Compound, System, Method, Remark, Result
a Si dangling bond (backed by three C) with added O near the interface of SiO2 on the polar faces of 4H-SiC, "0.8 Å into the 4H-SiC from interface 1, the Si face, (0001), of 4H-SiC against SiO2", hybrid DFT (HSE06), one site in one model; a metastable level; a lower structure may be missing; the passivant also bonds to other atoms; this method missed its lab check, thermodynamic transition level ε(0/-1) relative to the 4H-SiC valence band maximum 0.38 eV
V_O near the Al2O3/4H-SiC(0001) interface, "4.8 Å into the amorphous Al2O3 from interface 1, the Si face, (0001), of 4H-SiC against Al2O3, at a site bonded to 4 Al", DFT (r2SCAN), one site in one model; a metastable level in HSE06; a lower structure may be missing; the same calculation in HSE06 missed its lab check, thermodynamic transition level ε(+2/+1) relative to the 4H-SiC valence band maximum 1.33 eV